Calculations on a C dangling bond (backed by three C, a C on a Si site of the top layer) with added H near the interface of SiO2 on the polar faces of 4H-SiC (model 4) (1.1 Å deep in 4H-SiC, interface 1, Si-face (0001) 4H-SiC/SiO2) with HSE (remark: one site in one model; a lower structure may be missing; this method missed its lab check) yield a binding energy (positive if bound) relative to interstitial H 7.2 Å into the 4H-SiC (Fermi level at the VBM of 4H-SiC) of 0.98 eV, a binding energy (positive if bound) relative to interstitial H 7.2 Å into the 4H-SiC (Fermi level at mid-gap of 4H-SiC) of 4.03 eV and a binding energy (positive if bound) relative to interstitial H 7.2 Å into the 4H-SiC (Fermi level at the CBM of 4H-SiC) of 2.88 eV.